Mg3Pb5S8 [Amm2], neutral Pb vacancy (site 2 of 4), 32-atom cell, from the pure elements
functional: r2SCAN+rVV10
remark: doubtful
ΔEf: 2.17 eV